Computed values

According to r2SCAN+rVV10, a gain peak (mostly the O-H stretch of weakly hydrogen-bonded OH bonded to Si; the higher in wavenumber of 2 such) in the infrared difference spectrum (after less before, reacting groups only, field normal to the surface, 20 cm-1 line width) of the step O-H* + HfI4 → O-HfI3* + HI on α-cristobalite SiO2(101) with 4.9 single silanols per nm² (1.6 nm² cell) (remark: such values missed their lab check in r2SCAN+rVV10; the product may have lower forms) has a harmonic wavenumber of 3713 cm-1.